Relaxed structures from a DFT study of these cases:
- a Ge dangling bond (backed by three O) with added F near the interface of GeO2 on Ge(110)
- a Ge dangling bond (backed by three O) near the interface of GeO2 on Ge(110)

They can include metastable forms and reference structures, such as a clean host or a free molecule. Learned potentials proposed many of the starting structures, and made any amorphous part.

A periodic cell (FGe127H4O71, charge -1), relaxed in r2SCAN:
203
Lattice="11.3532 0 0 0 12.0419 0 -0.2367 0.3268 27.2834" pbc="T T T"
Ge 2.793 2.115 0.664
Ge 8.494 6.109 0.727
Ge 2.595 6.181 0.736
Ge 1.353 0.138 0.808
Ge 7.279 3.96 0.78
Ge 2.638 10.049 0.842
Ge 8.362 10.108 0.766
Ge 8.627 1.905 0.913
Ge 1.315 4.073 0.862
Ge 7.018 0.085 0.972
Ge 7.066 8.069 1.036
Ge 1.152 8.135 1.051
Ge 4.255 2.113 2.693
Ge 5.722 4.094 2.737
Ge 4.226 6.1 2.683
Ge 9.87 6.073 2.821
Ge 4.175 10.099 2.826
Ge 9.803 10.136 2.803
Ge 5.593 0.067 2.914
Ge 9.982 2.054 2.918
Ge -0.016 4.096 2.921
Ge 0.004 12.073 2.875
Ge 5.629 8.105 2.984
Ge 11.193 8.121 3.046
Ge 2.824 2.095 4.747
Ge 8.468 2.085 4.849
Ge 7.035 4.09 4.824
Ge 2.836 6.091 4.771
Ge 8.457 6.087 4.847
Ge 1.419 0.06 4.864
Ge 7.025 0.085 4.892
Ge 1.412 4.098 4.891
Ge 1.387 8.089 4.924
Ge 2.809 10.09 4.864
Ge 8.451 10.136 4.853
Ge 7.053 8.106 4.964
Ge 4.203 2.092 6.807
Ge 9.902 2.093 6.844
Ge 5.638 4.092 6.84
Ge 4.228 6.104 6.822
Ge 9.899 10.113 6.843
Ge -0.031 0.085 6.853
Ge 5.625 0.09 6.881
Ge -0.026 4.102 6.885
Ge 9.89 6.095 6.866
Ge -0.04 8.097 6.907
Ge 4.229 10.104 6.869
Ge 5.651 8.103 6.965
Ge 2.782 2.096 8.826
Ge 8.498 2.097 8.848
Ge 7.069 4.096 8.847
Ge 2.811 6.112 8.841
Ge 7.078 12.129 8.844
Ge 1.378 4.118 8.901
Ge 8.498 6.101 8.907
Ge 1.374 8.097 8.899
Ge 2.789 10.109 8.856
Ge 8.489 10.111 8.864
Ge 1.37 12.122 8.869
Ge 7.073 8.097 8.972
Ge 4.22 2.091 10.818
Ge 9.922 2.128 10.845
Ge 5.631 4.102 10.831
Ge 4.244 10.1 10.827
Ge 5.637 12.118 10.808
Ge -0.027 4.134 10.925
Ge 4.222 6.102 10.862
Ge -0.01 8.111 10.924
Ge 9.911 10.096 10.864
Ge -0.045 12.124 10.882
Ge 9.869 6.123 10.969
Ge 5.657 8.105 11
Ge 7.173 12.121 12.694
Ge 2.785 2.073 12.812
Ge 8.457 2.137 12.79
Ge 1.424 12.078 12.846
Ge 6.962 4.115 12.88
Ge 2.815 6.095 12.881
Ge 1.474 8.141 12.895
Ge 2.931 10.145 12.866
Ge 8.525 10.082 12.88
Ge 1.368 4.082 12.953
Ge 8.396 6.122 12.994
Ge 6.995 8.158 13.117
Ge 5.891 0.276 14.7
Ge 9.828 1.958 14.782
Ge 4.234 2.05 14.781
Ge -0.013 8.076 14.839
Ge -0.043 12.062 14.804
Ge 11.185 3.984 14.912
Ge 5.483 4.15 14.884
Ge 9.928 6.082 14.938
Ge 9.934 10.058 14.879
Ge 4.37 10.401 14.891
Ge 4.154 6.232 14.953
Ge 5.5 8.262 15.231
O 3.057 10.752 16.028
O 7.019 0.421 16.095
O 6.785 3.986 16.089
H 9.013 10.015 16.097
O 3.241 1.68 16.211
O 2.96 6.171 16.276
O 0.766 3.961 16.419
O 0.844 8.154 16.402
O 0.809 12.207 16.35
O 9.088 6.36 16.494
Ge 8.522 1.216 16.685
Ge 2.498 12.235 16.769
O 6.099 8.127 16.914
H 6.309 11.453 17.19
Ge 2.059 7.282 17.282
O 5.574 10.862 17.471
O 9.289 11.999 17.622
Ge 6.941 3.698 17.808
O 10.825 1.937 17.866
O 8.055 2.382 17.931
Ge 0.145 3.509 18.007
O 3.034 8.509 18.037
Ge 9.148 5.86 18.171
Ge 6.074 9.364 18.196
O 2.746 0.244 18.481
O 7.573 5.157 18.527
O 1.323 6.34 18.546
O 5.447 3.187 18.558
O 10.31 4.649 18.568
O 7.704 9.376 18.823
Ge 10.223 0.677 19.017
O 1.542 3.556 19.041
O 9.472 7.213 19.236
O 3.827 5.263 19.413
O 0.121 11.531 19.371
Ge 2.084 5.123 19.561
O 5.074 9.184 19.618
Ge 3.365 8.905 19.717
Ge 1.776 11.736 19.834
Ge 4.805 3.934 20.002
Ge 8.254 8.213 19.999
O 8.897 0.507 20.18
F 10.75 1.982 20.42
O 6.902 7.166 20.36
O 2.382 10.181 20.354
O 3.156 7.629 20.881
O 3.673 3.059 20.975
O 6.188 4.386 20.96
O 1.944 0.802 21.165
O 1.52 5.396 21.185
Ge 9.073 1.615 21.541
O 8.768 9.023 21.464
Ge 6.703 5.932 21.552
O 4.643 0.512 21.814
O 9.136 3.36 21.83
Ge 3.308 1.607 21.871
Ge 1.969 6.904 21.924
O 7.332 1.493 21.971
O 0.53 7.873 22.127
O 6.417 10.657 22.167
Ge 6.222 0.33 22.545
O 5.363 6.513 22.53
O 8.135 5.776 22.551
Ge 7.735 9.668 22.741
O 10.043 1.029 22.9
O 0.01 10.524 22.924
Ge 8.727 4.263 23.244
O 2.795 1.972 23.506
O 2.658 6.461 23.472
Ge 0.226 8.908 23.496
O 8.604 10.773 23.749
Ge 10.156 11.552 23.683
O 7.179 8.38 23.766
Ge 5.788 7.362 23.979
O 6.155 0.768 24.248
O 10.177 4.607 24.192
O 7.465 3.693 24.341
O 4.563 3.966 24.283
O 10.138 8.376 24.38
O 4.442 8.333 24.568
O 1.564 8.743 24.645
Ge 3.075 3.163 24.744
O 1.765 4.332 24.874
Ge 2.039 7.062 24.977
Ge 6.051 4.431 25.069
O 0.193 2.208 25.154
Ge 0.06 3.964 25.24
O 6.242 6.168 25.166
H 3.722 12.094 25.16
O 10.615 11.655 25.365
O 0.449 6.407 25.498
Ge 5.188 12.089 25.497
O 5.879 10.465 25.716
Ge 10.448 7.493 25.858
Ge 4.72 9.207 26.066
Ge 10.884 1.063 26.312
O 3.277 2.371 26.303
O 9.083 6.582 26.421
O 3.071 6.791 26.367
O 3.291 10.045 26.612
O 9.317 1.76 26.747
O 5.888 3.97 26.744
H 8.995 10.437 26.797
O 5.551 0.821 27.028
O 11.086 4.253 26.96
O 10.935 8.593 27.134
O 5.429 8.135 27.226

A periodic cell (FGe127H4O71, net moment 1 μB), relaxed in r2SCAN:
203
Lattice="11.3532 0 0 0 12.0419 0 -0.2367 0.3268 27.2834" pbc="T T T"
Ge 7.247 3.881 0.441
Ge 2.793 2.109 0.708
Ge 8.437 6.045 0.694
Ge 1.351 0.138 0.839
Ge 2.658 6.16 0.774
Ge 2.668 10.077 0.807
Ge 8.374 10.083 0.783
Ge 7.047 0.087 0.936
Ge 8.643 1.886 0.936
Ge 1.326 4.078 0.87
Ge 1.206 8.133 1.039
Ge 7.045 8.061 1.024
Ge 4.28 2.159 2.719
Ge 5.829 4.07 2.713
Ge 4.273 6.044 2.718
Ge 5.559 0.059 2.85
Ge 9.832 6.089 2.797
Ge 4.167 10.084 2.814
Ge 9.806 10.13 2.812
Ge -0.023 0.037 2.88
Ge 9.977 2.093 2.945
Ge -0.018 4.122 2.92
Ge 5.624 8.084 2.986
Ge 11.21 8.111 3.026
Ge 2.819 2.087 4.744
Ge 7.019 0.086 4.83
Ge 2.851 6.086 4.777
Ge 2.795 10.081 4.847
Ge 1.404 0.066 4.865
Ge 8.46 2.091 4.868
Ge 1.411 4.11 4.887
Ge 7.003 4.089 4.861
Ge 8.455 6.066 4.854
Ge 1.378 8.082 4.924
Ge 8.445 10.12 4.852
Ge 7.048 8.096 4.962
Ge 5.624 0.081 6.839
Ge 4.195 2.094 6.804
Ge 4.219 6.104 6.837
Ge 9.888 10.112 6.841
Ge 9.899 2.086 6.856
Ge -0.031 4.091 6.876
Ge 5.632 4.086 6.883
Ge 9.883 6.095 6.867
Ge -0.044 8.088 6.912
Ge 4.216 10.106 6.853
Ge -0.035 12.113 6.86
Ge 5.642 8.097 6.961
Ge 2.777 2.082 8.823
Ge 7.067 12.128 8.819
Ge 8.492 2.089 8.857
Ge 1.372 4.112 8.887
Ge 7.057 4.093 8.876
Ge 2.803 6.103 8.854
Ge 8.489 6.092 8.904
Ge 1.365 8.098 8.908
Ge 2.788 10.102 8.851
Ge 8.48 10.102 8.862
Ge 1.363 12.116 8.876
Ge 7.06 8.097 8.969
Ge 4.209 2.086 10.815
Ge 4.243 10.098 10.82
Ge 5.635 12.114 10.795
Ge 9.912 2.121 10.856
Ge -0.036 4.125 10.904
Ge 5.623 4.089 10.854
Ge 4.209 6.095 10.878
Ge -0.023 8.106 10.935
Ge 9.893 10.096 10.866
Ge -0.053 12.115 10.89
Ge 9.856 6.118 10.964
Ge 5.646 8.091 10.999
Ge 7.157 12.127 12.698
Ge 2.784 2.066 12.812
Ge 8.463 2.129 12.817
Ge 1.424 12.073 12.848
Ge 1.361 4.082 12.92
Ge 6.938 4.095 12.905
Ge 2.801 6.096 12.895
Ge 1.464 8.146 12.905
Ge 2.931 10.138 12.857
Ge 8.491 10.068 12.871
Ge 8.378 6.102 12.982
Ge 6.981 8.139 13.11
Ge 5.868 0.265 14.706
Ge 9.875 1.949 14.797
Ge 4.188 2.03 14.812
Ge -0.051 12.008 14.796
Ge 11.203 4.014 14.883
Ge 5.441 4.142 14.899
Ge 9.904 6.093 14.918
Ge -0.021 8.073 14.852
Ge 9.897 10.038 14.858
Ge 4.374 10.372 14.873
Ge 4.129 6.235 14.975
Ge 5.51 8.242 15.229
O 3.083 10.681 16.045
O 7.027 0.394 16.094
O 6.769 4.016 16.082
H 9.006 10.034 16.102
O 3.1 1.615 16.167
O 0.886 4.051 16.335
O 2.976 6.214 16.334
O 0.784 8.123 16.445
O 0.753 11.971 16.383
O 9.048 6.411 16.46
Ge 8.485 1.246 16.662
Ge 2.449 12.141 16.76
O 6.085 8.126 16.925
H 6.327 11.441 17.201
Ge 2.037 7.304 17.322
O 5.59 10.874 17.517
O 11.135 1.958 17.785
Ge 6.947 3.733 17.794
O 9.218 12.099 17.769
O 8.074 2.428 17.893
Ge 0.272 3.612 17.914
Ge 9.148 5.875 18.122
O 2.973 8.554 18.087
Ge 6.069 9.356 18.209
O 10.281 4.598 18.376
O 7.582 5.179 18.527
O 2.711 12.212 18.472
O 5.48 3.174 18.561
O 1.338 6.346 18.605
Ge 10.373 0.802 18.863
O 7.697 9.342 18.852
O 1.565 3.612 19.068
O 9.482 7.186 19.232
O 3.894 5.274 19.399
O 0.075 11.598 19.475
Ge 2.158 5.157 19.606
O 5.066 9.192 19.63
Ge 3.361 8.913 19.759
Ge 1.777 11.718 19.861
Ge 4.848 3.935 20
Ge 8.251 8.162 20.012
O 9.767 1.791 20.165
O 6.909 7.122 20.413
O 2.355 10.173 20.417
O 3.202 7.637 20.926
O 3.726 3.042 20.97
O 6.223 4.362 20.976
O 1.95 0.85 21.131
O 7.525 0.614 21.327
O 1.711 5.345 21.269
F 10.391 4.695 21.45
O 8.778 8.974 21.473
Ge 6.695 5.901 21.624
O 4.675 0.454 21.665
Ge 8.966 1.524 21.678
Ge 3.36 1.581 21.838
Ge 2.071 6.875 22.003
O 0.585 7.774 22.187
O 6.267 10.352 22.271
Ge 6.226 12.104 22.356
O 8.452 2.988 22.458
O 8.11 5.724 22.644
O 5.35 6.501 22.565
O 10.154 0.856 22.758
Ge 9.304 4.463 22.752
Ge 7.73 9.524 22.784
O 0.032 10.443 22.914
O 2.877 1.891 23.487
Ge 0.266 8.846 23.523
O 2.755 6.474 23.562
O 8.577 10.745 23.678
Ge 10.17 11.442 23.682
O 7.234 8.232 23.824
O 6.401 0.764 23.952
Ge 5.707 7.401 24.008
O 10.205 4.61 24.225
O 4.54 3.9 24.41
O 10.162 8.345 24.388
O 4.441 8.512 24.527
O 1.591 8.744 24.689
Ge 3.039 3.064 24.767
O 1.755 4.257 24.831
Ge 2.065 7.071 25.042
H 3.994 12.274 24.978
O 0.133 2.15 25.107
Ge 0.07 3.903 25.252
O 5.983 6.286 25.289
Ge 5.458 12.214 25.325
O 10.604 11.597 25.356
O 0.479 6.398 25.526
Ge 5.642 4.603 25.559
O 6.009 10.556 25.638
O 7.213 3.89 25.876
Ge 10.466 7.479 25.886
Ge 4.761 9.388 26.021
Ge 10.895 1.004 26.313
O 3.186 2.242 26.311
O 9.086 6.606 26.432
O 3.117 6.779 26.398
O 3.367 10.293 26.566
O 5.872 1.004 26.804
O 9.336 1.655 26.801
H 9.019 10.423 26.824
O 11.103 4.208 26.957
O 10.982 8.597 27.13
O 5.358 8.328 27.248
O 5.203 4.49 27.276

A periodic cell (FGe127H4O71, net moment 1 μB), relaxed in r2SCAN:
203
Lattice="11.3532 0 0 0 12.0419 0 -0.2367 0.3268 27.2834" pbc="T T T"
Ge 2.77 2.13 0.648
Ge 2.611 6.189 0.745
Ge 8.463 6.154 0.706
Ge 1.328 0.157 0.813
Ge 7.238 4.015 0.841
Ge 1.309 4.096 0.844
Ge 2.652 10.097 0.773
Ge 8.391 10.149 0.763
Ge 7.071 0.154 0.877
Ge 8.642 1.983 0.922
Ge 7.05 8.141 1.01
Ge 1.181 8.16 1.018
Ge 4.242 2.143 2.675
Ge 4.228 6.125 2.699
Ge 5.58 0.087 2.801
Ge 5.714 4.117 2.795
Ge 9.865 6.128 2.798
Ge 4.158 10.12 2.787
Ge 9.81 10.165 2.804
Ge -0.008 0.066 2.88
Ge 9.988 2.109 2.927
Ge -0.014 4.143 2.906
Ge 5.63 8.132 2.972
Ge 11.223 8.159 3.025
Ge 2.821 2.115 4.736
Ge 7.011 0.107 4.809
Ge 8.465 2.101 4.847
Ge 2.841 6.118 4.78
Ge 8.466 6.113 4.843
Ge 2.812 10.113 4.843
Ge 8.448 10.153 4.842
Ge 1.414 0.088 4.861
Ge 1.41 4.133 4.875
Ge 7.04 4.119 4.859
Ge 1.386 8.118 4.924
Ge 7.046 8.131 4.957
Ge 5.629 0.102 6.828
Ge 4.202 2.113 6.797
Ge 9.895 2.109 6.848
Ge 4.225 6.128 6.835
Ge 9.891 10.136 6.836
Ge -0.028 0.095 6.856
Ge -0.03 4.113 6.865
Ge 5.639 4.108 6.866
Ge 9.883 6.118 6.875
Ge -0.041 8.112 6.908
Ge 4.224 10.126 6.854
Ge 5.652 8.117 6.967
Ge 2.786 2.1 8.824
Ge 7.072 12.145 8.807
Ge 8.497 2.103 8.86
Ge 1.373 4.127 8.876
Ge 7.063 4.112 8.873
Ge 2.809 6.114 8.852
Ge 8.498 6.106 8.93
Ge 1.365 8.11 8.906
Ge 2.793 10.111 8.853
Ge 8.489 10.118 8.861
Ge 1.37 12.134 8.872
Ge 7.067 8.114 8.979
Ge 4.215 2.102 10.824
Ge 4.244 10.106 10.828
Ge 5.635 12.123 10.778
Ge 9.916 2.137 10.865
Ge -0.018 4.131 10.9
Ge 5.639 4.098 10.865
Ge 4.215 6.107 10.881
Ge -0.018 8.102 10.936
Ge 9.9 10.104 10.865
Ge -0.046 12.126 10.886
Ge 9.858 6.118 11.009
Ge 5.66 8.091 11.017
Ge 7.157 12.129 12.671
Ge 2.805 2.076 12.839
Ge 8.473 2.119 12.839
Ge 1.369 4.093 12.917
Ge 6.949 4.101 12.933
Ge 2.814 6.099 12.898
Ge 1.449 8.146 12.912
Ge 2.912 10.14 12.855
Ge 8.482 10.061 12.86
Ge 1.417 12.096 12.852
Ge 8.436 6.077 13.085
Ge 7.006 8.11 13.126
Ge 5.881 0.233 14.687
Ge 9.872 1.98 14.839
Ge 9.88 10.042 14.839
Ge 4.381 10.344 14.848
Ge -0.07 12.009 14.796
Ge 4.208 2.009 14.859
Ge -0.095 4.016 14.918
Ge -0.046 8.07 14.853
Ge 5.475 4.131 14.964
Ge 4.123 6.225 15.004
Ge 9.907 6.081 15.127
Ge 5.526 8.23 15.244
O 7.097 0.274 16.016
O 6.837 4.064 16.106
H 8.985 10.017 16.077
O 3.146 10.59 16.082
O 3.149 1.509 16.196
O 1.106 3.73 16.209
O 2.911 6.227 16.305
O 0.792 11.822 16.333
O 0.856 8.26 16.377
O 9.127 6.477 16.643
Ge 8.459 1.219 16.687
Ge 2.467 12.042 16.77
O 6.077 8.18 16.941
H 6.321 11.452 17.206
Ge 1.983 7.325 17.303
O 10.182 4.325 17.439
O 5.571 10.935 17.567
O 9.222 12.041 17.741
O -0.07 1.75 17.775
Ge 0.289 3.445 17.759
Ge 6.989 3.761 17.834
O 7.864 2.265 17.955
O 2.931 8.517 18.129
Ge 6.061 9.407 18.234
Ge 9.384 5.714 18.332
O 5.404 3.37 18.482
O 1.158 6.325 18.479
O 2.701 12.118 18.483
O 7.73 5.098 18.625
Ge 10.412 0.674 18.838
O 7.666 9.45 18.902
O 1.389 3.61 19.085
O 9.524 7.362 19.069
O 3.673 5.32 19.372
O 0.077 11.46 19.496
Ge 1.93 5.179 19.576
O 5.048 9.175 19.639
F 10.19 5.067 19.792
Ge 3.353 8.884 19.784
Ge 4.719 4.038 19.938
Ge 8.304 8.194 19.944
Ge 1.772 11.658 19.886
O 9.85 1.701 20.125
O 6.96 7.145 20.364
O 2.382 10.146 20.489
O 3.633 3.064 20.884
O 3.169 7.595 20.929
O 6.06 4.441 20.974
O 1.933 0.824 21.13
O 1.477 5.418 21.235
O 7.541 0.671 21.294
O 8.783 8.987 21.453
O 4.681 0.518 21.618
Ge 8.99 1.591 21.616
Ge 6.681 5.948 21.569
Ge 3.338 1.614 21.79
Ge 1.975 6.906 21.978
O 8.566 3.188 22.102
O 0.56 7.906 22.181
O 6.259 10.393 22.223
Ge 6.232 12.145 22.293
O 5.357 6.591 22.539
O 8.047 5.749 22.66
Ge 7.723 9.556 22.729
O 10.051 0.996 22.869
O 0.031 10.554 22.985
Ge 8.601 4.279 23.437
O 2.884 1.938 23.453
O 2.686 6.479 23.52
Ge 0.25 8.934 23.544
O 8.546 10.787 23.636
Ge 10.11 11.524 23.697
O 6.393 0.788 23.905
O 7.242 8.319 23.853
Ge 5.762 7.412 24.004
O 10.187 4.537 24.139
O 4.562 3.944 24.329
O 10.143 8.415 24.405
O 4.449 8.458 24.551
Ge 3.064 3.123 24.721
O 7.454 3.806 24.686
O 1.568 8.765 24.719
O 1.748 4.287 24.814
Ge 2.039 7.077 25.011
H 3.989 12.296 24.961
O 0.188 2.164 25.134
Ge 0.058 3.92 25.221
Ge 5.942 4.512 25.227
O 6.092 6.246 25.257
Ge 5.46 12.226 25.273
O 10.479 11.661 25.394
O 0.44 6.405 25.479
O 5.998 10.569 25.612
Ge 10.438 7.485 25.858
Ge 4.761 9.394 26
Ge 10.85 1.064 26.319
O 3.235 2.322 26.283
O 9.066 6.569 26.399
O 3.085 6.78 26.377
O 3.373 10.305 26.552
O 5.926 1.04 26.724
O 9.326 1.853 26.747
H 9.038 10.442 26.807
O 5.714 4.11 26.909
O 11.093 4.249 26.931
O 5.38 8.336 27.226
O 10.911 8.56 27.159

A periodic cell (FGe127H4O71, net moment 1 μB), relaxed in r2SCAN:
203
Lattice="11.3532 0 0 0 12.0419 0 -0.2367 0.3268 27.2834" pbc="T T T"
O 5.559 7.993 0.015
Ge 2.808 2.091 0.671
Ge 8.457 6.125 0.728
Ge 1.341 0.134 0.813
Ge 7.242 3.985 0.848
Ge 2.634 6.174 0.755
Ge 2.655 10.069 0.777
Ge 8.387 10.115 0.756
Ge 7.075 0.126 0.882
Ge 8.656 1.955 0.901
Ge 1.363 4.065 0.885
Ge 1.182 8.134 1.026
Ge 7.037 8.114 1.021
Ge 4.265 2.114 2.695
Ge 4.243 6.107 2.709
Ge 5.601 0.058 2.82
Ge 5.729 4.091 2.808
Ge 9.87 6.109 2.808
Ge 4.167 10.1 2.79
Ge 9.809 10.145 2.799
Ge -0.003 0.042 2.874
Ge 9.994 2.092 2.917
Ge 0.001 4.122 2.923
Ge 5.638 8.113 2.995
Ge 11.224 8.138 3.032
Ge 2.825 2.094 4.737
Ge 7.021 0.09 4.826
Ge 8.474 2.084 4.842
Ge 2.843 6.1 4.781
Ge 8.472 6.094 4.848
Ge 2.814 10.099 4.841
Ge 8.457 10.134 4.847
Ge 1.411 0.073 4.862
Ge 1.413 4.117 4.895
Ge 7.045 4.102 4.869
Ge 1.389 8.105 4.928
Ge 7.053 8.117 4.972
Ge 5.629 0.09 6.838
Ge 4.198 2.101 6.798
Ge 9.896 2.097 6.848
Ge 4.221 6.117 6.836
Ge 9.891 10.124 6.843
Ge -0.03 0.082 6.857
Ge -0.03 4.1 6.881
Ge 5.635 4.095 6.863
Ge 9.888 6.109 6.871
Ge -0.039 8.104 6.91
Ge 4.22 10.119 6.856
Ge 5.646 8.107 6.97
Ge 2.777 2.091 8.816
Ge 2.799 6.111 8.849
Ge 7.065 12.138 8.821
Ge 8.492 2.094 8.854
Ge 1.367 4.121 8.894
Ge 7.06 4.104 8.862
Ge 8.489 6.103 8.906
Ge 1.362 8.11 8.909
Ge 2.788 10.111 8.854
Ge 8.48 10.112 8.864
Ge 1.359 12.128 8.876
Ge 7.057 8.11 8.979
Ge 4.203 2.096 10.811
Ge 5.62 4.096 10.836
Ge 4.231 10.112 10.832
Ge 5.63 12.122 10.795
Ge 9.903 2.128 10.861
Ge -0.041 4.128 10.911
Ge 4.202 6.104 10.872
Ge -0.027 8.114 10.935
Ge 9.884 10.105 10.871
Ge -0.055 12.12 10.892
Ge 9.851 6.126 10.97
Ge 5.638 8.1 11.007
Ge 7.141 12.134 12.704
Ge 2.779 2.07 12.809
Ge 8.455 2.129 12.827
Ge 1.349 4.084 12.931
Ge 6.931 4.101 12.89
Ge 2.787 6.098 12.883
Ge 1.458 8.158 12.9
Ge 2.928 10.148 12.879
Ge 8.477 10.073 12.877
Ge 1.411 12.083 12.858
Ge 8.37 6.108 12.986
Ge 6.966 8.143 13.119
Ge 5.859 0.263 14.72
Ge 4.177 2.03 14.813
Ge 9.837 1.957 14.832
Ge -0.027 8.083 14.843
Ge -0.073 12.024 14.807
Ge 11.181 4.01 14.895
Ge 5.433 4.141 14.883
Ge 9.899 6.102 14.922
Ge 9.886 10.047 14.86
Ge 4.369 10.373 14.911
Ge 4.105 6.226 14.963
Ge 5.486 8.226 15.24
O 6.775 4.016 16.045
O 7.023 0.38 16.094
O 3.066 1.622 16.146
H 9 10.032 16.106
O 3.074 10.693 16.07
O 2.917 6.185 16.285
O 0.839 4.038 16.356
O 0.802 8.159 16.417
O 0.738 11.964 16.384
O 9.062 6.448 16.462
Ge 8.453 1.252 16.712
Ge 2.428 12.155 16.775
O 6.059 8.068 16.926
H 6.336 11.386 17.206
Ge 2.01 7.279 17.304
O 5.595 10.8 17.464
O 11.062 1.933 17.773
Ge 6.889 3.763 17.776
O 9.177 12.098 17.808
O 7.976 2.427 17.92
Ge 0.197 3.583 17.925
Ge 9.112 5.885 18.122
O 2.994 8.483 18.076
Ge 6.063 9.3 18.213
O 10.197 4.566 18.367
O 5.366 3.267 18.468
O 7.519 5.229 18.472
O 1.251 6.324 18.549
O 2.691 12.256 18.481
O 7.689 9.282 18.839
Ge 10.319 0.811 18.924
O 1.481 3.599 19.086
O 9.471 7.164 19.255
O 3.782 5.316 19.395
O 0.073 11.639 19.517
Ge 2.051 5.158 19.603
O 5.052 9.169 19.629
Ge 3.347 8.882 19.749
Ge 1.78 11.733 19.882
Ge 4.768 3.98 19.955
Ge 8.247 8.144 20.046
O 9.727 1.854 20.161
O 2.327 10.15 20.36
O 6.906 7.127 20.492
O 3.639 3.091 20.925
O 6.184 4.365 20.871
O 3.177 7.627 20.937
O 2.043 0.792 21.195
O 1.524 5.406 21.234
O 7.762 0.47 21.356
O 8.784 9.009 21.466
O 4.848 0.634 21.587
Ge 6.737 5.827 21.634
Ge 3.437 1.617 21.837
Ge 9.005 1.73 21.756
Ge 1.993 6.901 21.985
F 10.022 3.481 22.099
O 0.558 7.866 22.177
O 6.256 10.396 22.282
Ge 6.361 12.167 22.315
O 8.204 5.551 22.517
O 5.394 6.36 22.64
O 7.871 2.698 22.689
O 10.162 0.94 22.829
Ge 7.712 9.549 22.767
O 0.023 10.493 22.98
Ge 8.698 4.093 23.413
O 2.968 1.921 23.495
O 2.699 6.461 23.525
Ge 0.235 8.883 23.552
O 8.582 10.693 23.737
Ge 10.12 11.499 23.681
O 7.242 8.206 23.768
O 6.423 0.709 23.973
Ge 5.744 7.353 24.024
O 4.624 3.927 24.373
O 10.128 4.572 24.379
O 10.145 8.322 24.407
O 4.451 8.451 24.527
O 1.562 8.723 24.716
Ge 3.124 3.116 24.761
O 7.59 4.054 24.871
O 1.796 4.267 24.868
Ge 2.048 7.045 25.024
H 3.986 12.197 24.973
O 0.237 2.141 25.149
Ge 0.09 3.897 25.261
Ge 5.992 4.54 25.277
Ge 5.457 12.144 25.29
O 5.988 6.292 25.373
O 10.52 11.627 25.384
O 0.476 6.362 25.548
O 6.005 10.495 25.673
Ge 10.45 7.428 25.876
Ge 4.742 9.335 26.016
Ge 10.878 1.029 26.302
O 3.267 2.285 26.313
O 9.065 6.561 26.444
O 3.104 6.794 26.394
O 3.344 10.248 26.544
O 9.346 1.797 26.747
O 5.873 0.967 26.762
H 9.042 10.414 26.804
O 5.692 4.106 26.956
O -0.199 4.182 26.994
O 10.928 8.534 27.157
